monoclinic MnFe₃Ge₂ (P2₁/m) by r²SCAN → volume 12.8 Å³ per atom